Computed values

MACE-MPA-0 (machine-learned potential) run on Li₂AcAlTe₃S (Cm) finished: V/N = 28 Å^3/atom
PET-OMAD-S (machine-learned potential) run on Lu₃AlN (Pm3̄m) finished: V/N = 19 Å^3/atom